First-principles data

HSE06 predicts that V_O–H complex near the a-HfO2/a-In3GaZn2O8 interface (2.0 angstroms inside the HfO2 (amorphous) from interface 1) (remark: one site in one model; a lower structure may be missing; the passivant doesn't stay bonded at the defect; its depth differs with its charge; not checked against measurements) has a H binding energy with EF at the valence band edge of a-In3GaZn2O8 (free-atom reference, positive = bound) of 4.85 eV, a H binding energy with EF at midgap of a-In3GaZn2O8 (free-atom reference, positive = bound) of 3.71 eV and a H binding energy with EF at the conduction band edge of a-In3GaZn2O8 (free-atom reference, positive = bound) of 2.58 eV. HSE06 predicts that O vacancy with added H near the amorphous SiO2/amorphous InGaZnO4 interface (model 2) (2.3 angstroms inside the InGaZnO4 (amorphous) from interface 1) (remark: one site in one model; not checked against measurements) has an energy gain on capture of a free H atom (positive if bound) without change of the charge state +1 of 3.21 eV. r2SCAN gives substitutional magnesium on the indium site with additional hydrogen in the vicinity of the amorphous Al2O3/bixbyite In2O3(001) interface (3.8 Å past interface 1 into the bixbyite In2O3) (remark: one site in one model; not checked against measurements) a hydrogen binding energy relative to the gas-phase atom (Fermi level at the valence-band maximum of In2O3 in the bixbyite structure, positive if favourable) of 4.56 eV, a binding energy relative to an isolated H atom with the Fermi level at midgap of bixbyite In2O3 (positive = bound) of 4.09 eV and a BE w.r.t. free H atom (positive = bound, EF at bixbyite In2O3 CB edge) of 3.26 eV. HISS gives a vacant Ga site with added H near the interface between amorphous Al2O3 and the amorphous InGa3Zn2O8 beneath it (2.2 angstroms inside the InGa3Zn2O8 (amorphous) from interface 1) (remark: one site in one model; includes a wider rearrangement of the stack; not checked against measurements) an energy gain on capture of a free H atom (positive if bound) without change of the charge state +1 of 4.99 eV, an energy gain on capture of a free H atom (positive if bound) without change of the charge state 0 of 4.58 eV and a H binding energy with EF at midgap of a-InGa3Zn2O8 (free-atom reference, positive = bound) of 4.63 eV.